At the r2SCAN+U level, CuNiPdO4 (copper nickel palladium oxide) (#74) shows a volume of 10.6 Å³ per atom.